Simulation summary

PW91 run on Bi3La4Sb [Pm-3m] (remark: doubtful: it includes the strain energy of another functional's geometry) finished: E_mix (ref. LaSb and LaBi, both Fm-3m) = 2.514 meV atom⁻¹